* LiAgGa2S4 (I-4): PET-MAD-S 1.6 (machine-learned potential) elastic constant C44 29.20 GPa, Poisson's ratio (Hill average) 0.326, longitudinal speed of sound in a polycrystal 4.612 km/s, transverse speed of sound in a polycrystal 2.345 km/s, elastic Debye temperature 284.4 K
* CsAlH4 (F-43m): DFT-r2SCAN (remark: without LO-TO splitting) top optical phonon 1804 cm⁻¹
* Ta2WSi6 (C222): SCAN+rVV10 density of states within about 0.2 eV of the Fermi level 0.268 states/eV per atom
* TiVGe (P4/nmm), strained +2.4% in shear between [001] and [110]: DFT-r2SCAN mean distance to the nearest neighbour 2.561 Å, shortest distance from V to its first shell of neighbours 2.515 Å, longest distance from V to its first shell of neighbours 2.590 Å
* SrAgO2 (P4/mmm): SevenNet-l3i5 (machine-learned potential) volume 15.5 Å³ per atom
* BaAgI2Br (C2): DFT-r2SCAN density 4.883 g/cm³, mean distance to the nearest neighbour 2.888 Å, lattice constant a 14.93 Å, lattice constant b 10.80 Å, lattice constant c 4.883 Å, β of the conventional cell 90.61 °
* Nb5Sn (P2/m): DFT-r2SCAN density of states within about 0.4 eV of the Fermi level 0.798 states/eV per atom
* Hf3Ru2Ni (P4/mmm): DFT-HSE06 volume 16.5 Å³ per atom